monoclinic Al2GaIn3N6 in Cm, #8; PBE+D2 (remark: doubtful: it includes the strain energy of another functional's geometry); E_form -0.54 eV per atom
tetragonal AgCo in P4/mmm, #123; WC (remark: doubtful: it includes the strain energy of another functional's geometry); E_form 0.47 eV per atom
orthorhombic AlNiTa in Cmmm, #65; DFT-PBEsol; E_form -0.25 eV per atom
tetragonal BIn2N6Y3 in P4mm, #99; revPBE (remark: doubtful: it includes the strain energy of another functional's geometry); E_form -0.33 eV per atom